First-principles data

optB88-vdW gives GeSi₈C(112̄0) surface (space group R3m, No. 160) (d_slab = 7.4 Å) a work function of 4.97 eV. hybrid DFT (HSE06) predicts that the (11-20) surface of Ni6In2SnSb (space group P-6m2) (6.2 Å film) has a work function of 4.61 eV. DFT (r2SCAN) gives a (001)-oriented surface of Pt-Ni compound Pt₈Ni (space group I4/mmm, No. 139) (d_slab = 5.8 Å) a work function of 5.60 eV. TM gives the (110) surface of La5As4S (space group I4/mmm) (6.1 Å film) a work function of 2.76 eV. DFT (LDA) gives a (0001)-oriented surface of Mn-Fe-Ni compound MnFe₂Ni₂ (space group R3̄m, No. 166) (d_slab = 12.0 Å) a work function of 4.93 eV. DFT-PBEsol predicts that a (110)-oriented surface of W-Pt-Cu compound WPt₂Cu (space group P4/mmm, No. 123) (d_slab = 5.9 Å) has a work function of 5.06 eV. r2SCAN+rVV10 predicts that Si₂C(100) surface (space group I4̄m2, No. 119) (d_slab = 4.9 Å) has a work function of 5.23 eV. DFT (r2SCAN) gives a (100)-oriented surface of Pt-In compound PtIn₅ (space group P2₁/m, No. 11) (d_slab = 12.5 Å) a work function of 4.20 eV.